First-principles data

We ran DFT-r2SCAN on Al on the Ge site (Al_Ge) in GeS2 [I-42d] (with 25% aluminum) and found that its lattice constant a is 5.497 Å, its lattice constant c is 9.340 Å, its mean distance from the doped site to its 4 nearest neighbours is 2.256 Å and its change in volume per atom is -2.938 %.
We ran DFT-r2SCAN on Mn substituting for Co in ZrCo2Zn [Fm-3m] (1 in 16) (remark: doubtful) and found that its lattice constant a is 6.079 Å, its mean distance from the doped site to its 8 nearest neighbours is 2.701 Å and its change in volume per atom is 4.885 %.
We ran DFT-r2SCAN on P on the S site (P_S) (3-fold site) in Ti4MgS8 [R-3m] (1/32 substitution) and found that its lattice constant a is 6.853 Å, its lattice constant c is 18.46 Å, its mean distance from the doped site to its 3 nearest neighbours is 2.402 Å and its change in volume per atom is 0.092 %.
We ran DFT-r2SCAN on La2Cr2CSi2 [I4/mmm] and found that its lattice constant a is 4.015 Å and its lattice constant c is 16.38 Å.
We ran DFT-r2SCAN on Rh substituting for Ir in CaIrO3 [P6322] (1 in 6) and found that its lattice constant a is 5.490 Å, its lattice constant c is 5.163 Å, its mean distance from the doped site to its 6 nearest neighbours is 2.037 Å and its change in volume per atom is -0.205 %.
We ran DFT-r2SCAN on HfInCuO4 [Pmc21] and found that its lattice constant a is 3.228 Å, its lattice constant b is 10.02 Å and its lattice constant c is 5.483 Å.
We ran r2SCAN+D3(BJ) on Zn substituting for Ga (site 1 of 3) in InGa3S4 [R3m] (1 in 12) and found that its lattice constant a is 3.673 Å, its lattice constant c is 46.38 Å, its mean distance from the doped site to its 4 nearest neighbours is 2.351 Å and its change in volume per atom is -0.688 %.
When Ge on the B site (Ge_B) (site 2 of 6) in AlB6N4P3 [R3m] (with 5.56% germanium) is calculated with DFT-r2SCAN, the lattice constant a is 2.964 Å, the lattice constant c is 51.59 Å, the mean distance from the doped site to its nearest neighbour is 1.855 Å and the change in volume per atom is 2.798 %.